Calculated properties

Q: What does MACE-MPA-0 (machine-learned potential) give for In2Au3P5 (R3m) (remark: without LO-TO splitting)?
A: The top zone-centre optical mode is 255 cm⁻¹.

Q: What does DFT-HSE06 give for GaAlAsSb (Pmc21) (remark: without LO-TO splitting)?
A: The top zone-centre optical mode is 355 cm⁻¹.

Task: estimate the DFT-r2SCAN result for K4HCl2Br (P2/m) (remark: without LO-TO splitting).
Answer: top zone-centre optical mode 470 cm⁻¹

Task: estimate the DFT-HSE06 result for VMnAl2 (F-43m) (-2% uniaxial strain along [110]) (remark: without LO-TO splitting).
Answer: top zone-centre optical mode 439 cm⁻¹

Q: What does DFT-PBEsol give for Hf4Cr (I4/m) (cell parameters taken from Hf4W) (remark: without LO-TO splitting)?
A: The top zone-centre optical mode is 214 cm⁻¹.

Task: estimate the DFT (LDA) result for CdAlPSe (R3m) (cell parameters taken from ZnAlPSe) (remark: without LO-TO splitting).
Answer: top zone-centre optical mode 480 cm⁻¹

Q: What does DFT-HSE06 give for alpha′-Ag3In (Pm-3m) (remark: without LO-TO splitting)?
A: The top zone-centre optical mode is 145 cm⁻¹.

Task: estimate the PET-OMAD-S (machine-learned potential) result for ScZrW4 (F-43m) (remark: without LO-TO splitting).
Answer: top zone-centre optical mode 262 cm⁻¹

Q: What does DFT-HSE06 give for Cu2CdSiSTe2Se (Cm) (remark: without LO-TO splitting)?
A: The top zone-centre optical mode is 455 cm⁻¹.

Task: estimate the optB88-vdW result for L12 TiNi3 (remark: without LO-TO splitting).
Answer: top zone-centre optical mode 266 cm⁻¹

Q: What does AM05 give for RbLuTe2 (R-3m) (remark: without LO-TO splitting)?
A: The top zone-centre optical mode is 145 cm⁻¹.

Task: estimate the DFT-PBEsol result for SnSi5 (I-4m2) (uniaxially strained by +3.6% along [110]) (remark: without LO-TO splitting).
Answer: top zone-centre optical mode 461 cm⁻¹

Q: What does PET-OMAD-S (machine-learned potential) give for Cs2Sb2STe2Se (P1) (remark: without LO-TO splitting)?
A: The top zone-centre optical mode is 330 cm⁻¹.

Q: What does DFT-HSE06 give for Ta3NbCo4Ge4 (P-43m) (remark: without LO-TO splitting)?
A: The top zone-centre optical mode is 325 cm⁻¹.

Q: What does DFT-r2SCAN give for TiCo5 (Cmmm) (on the lattice of TiIr5) (remark: doubtful; without LO-TO splitting)?
A: The top zone-centre optical mode is 199 cm⁻¹.

Q: What does DFT-r2SCAN give for GaPSSe3 (P1) (remark: without LO-TO splitting)?
A: The top zone-centre optical mode is 508 cm⁻¹.

Task: estimate the CHGNet 0.3.0 (machine-learned potential) result for YNiB2 (Amm2) (+0.75% uniaxial strain along [100]) (remark: without LO-TO splitting).
Answer: top zone-centre optical mode 882 cm⁻¹

Task: estimate the PET-OMat-S (machine-learned potential) result for Sr2CdAsSb (Cmc21) (remark: without LO-TO splitting).
Answer: top zone-centre optical mode 158 cm⁻¹

Task: estimate the PET-OMat-S (machine-learned potential) result for Ba2MnZn2As2O2 (I4/mmm) (ε_biax = +1% in the (001) plane) (remark: without LO-TO splitting).
Answer: top zone-centre optical mode 388 cm⁻¹

Task: estimate the rev-vdW-DF2 result for GaBP2 (R3m) (remark: without LO-TO splitting).
Answer: top zone-centre optical mode 710 cm⁻¹

Q: What does DFT-PBEsol give for Li2RaGeSe4 (I-42m) (ε_biax = -1.6% in the (001) plane) (remark: without LO-TO splitting)?
A: The top zone-centre optical mode is 319 cm⁻¹.

Task: estimate the r2SCAN+rVV10 result for V3Se2 (I4/mmm) (cell parameters taken from V3S2) (remark: without LO-TO splitting).
Answer: top zone-centre optical mode 393 cm⁻¹

Q: What does PET-OMAD-S (machine-learned potential) give for B4NPAs2 (P-4m2) (remark: without LO-TO splitting)?
A: The top zone-centre optical mode is 818 cm⁻¹.

Task: estimate the PET-MAD-S 1.6 (machine-learned potential) result for LaAu5 (F-43m) (remark: without LO-TO splitting).
Answer: top zone-centre optical mode 192 cm⁻¹

Q: What does DFT-r2SCAN give for MgCd5Te6 (C222) (remark: without LO-TO splitting)?
A: The top zone-centre optical mode is 248 cm⁻¹.

Task: estimate the DFT-PBEsol result for Cd4SSeTe2 (R3m) (ε_biax = -0.5% in the (0001) plane) (remark: without LO-TO splitting).
Answer: top zone-centre optical mode 265 cm⁻¹

Task: estimate the DFT-PBEsol result for BaCdSn2Se4 (C2/m) (on the lattice of PbCdSn2Se4) (remark: without LO-TO splitting).
Answer: top zone-centre optical mode 168 cm⁻¹

Q: What does SevenNet-0 (machine-learned potential) give for MgYScCo2 (I-4m2) (remark: without LO-TO splitting)?
A: The top zone-centre optical mode is 302 cm⁻¹.

Task: estimate the DFT-HSE06 result for Mn2FeIn (F-43m) (remark: not the ground state; doubtful; without LO-TO splitting).
Answer: top zone-centre optical mode 199 cm⁻¹

Q: What does DFT-r2SCAN give for Al8As7Sb (P-4m2) (remark: without LO-TO splitting)?
A: The top zone-centre optical mode is 394 cm⁻¹.

Task: estimate the MACE-MPA-0 (machine-learned potential) result for BaYTe2 (P4/mmm) (remark: without LO-TO splitting).
Answer: top zone-centre optical mode 155 cm⁻¹

Task: estimate the DFT-HSE06 result for ordered Ba0.5Ca0.5S (R-3m) (ε_biax = +1.6% in the (0001) plane) (remark: without LO-TO splitting).
Answer: top zone-centre optical mode 241 cm⁻¹